Simulation summary

Mg7Sb (P-6m2, hexagonal), neutral Mg-on-Sb antisite defect, Mg-rich environment, 48 atoms per supercell / r²SCAN+D3(BJ) (remark: doubtful: it includes the strain energy of another functional's geometry) / formation energy E_f 0.19 eV
ZrNiCuAl (P-3m1, trigonal), neutral Zr-on-Cu antisite defect, 32-atom supercell, elemental reference states / PET-OMat-S (machine-learned potential) / formation energy E_f 2.46 eV
Al7As4Sb3 (Imm2), neutral Al-on-As antisite (site 2 of 2), 28-atom cell, from the pure elements / hybrid DFT (HSE06) (remark: doubtful: it includes the strain energy of another functional's geometry) / formation energy E_f 3.88 eV
Sc2Pt3CuSi4 (P-4m2, tetragonal), neutral Pt-site vacancy (12-fold site), 40-atom supercell, elemental reference states / rev-vdW-DF2 (remark: doubtful: it includes the strain energy of another functional's geometry) / formation energy E_f 2.35 eV
Ti10PtSb5 (I422, tetragonal), neutral Ti-on-Sb antisite defect (next to 2 Pt and 8 Ti), 32-atom supercell, elemental reference states / N12 (remark: doubtful: it includes the strain energy of another functional's geometry) / formation energy E_f 1.71 eV
Y2Pd2Al (P4/mbm, tetragonal), neutral H at an interstitial site, 30-atom supercell, elemental reference states / PET-MAD-S 1.6 (machine-learned potential) / formation energy E_f -0.30 eV
TaNbSn (I4mm, tetragonal), neutral Nb-site vacancy, 27-atom supercell, elemental reference states / DFT (PBEsol) / formation energy E_f 2.46 eV
LaCu2Zn10 (P-1), neutral Cu vacancy, 26-atom cell, from the pure elements / r²SCAN+D3(BJ)-ATM / formation energy E_f 1.21 eV
WRhPt14 (P4/mmm, tetragonal), neutral Pt-site vacancy (site 1 of 5), 32-atom supercell, elemental reference states / DFT (PBEsol) / formation energy E_f 1.11 eV
SrCa6Mg2 (P4/mmm, tetragonal), neutral Sr-site vacancy, 36-atom supercell, elemental reference states / SevenNet-0 (machine-learned potential) / formation energy E_f 1.20 eV
beta-technetium trichloride, neutral Cl-on-Tc antisite defect, Cl-rich environment, 32 atoms per supercell / rVV10 / formation energy E_f -1.32 eV
SrPtPoO6 (P312, trigonal), neutral Po self-interstitial, 27-atom supercell, elemental reference states / DFT (PBEsol) / formation energy E_f 1.69 eV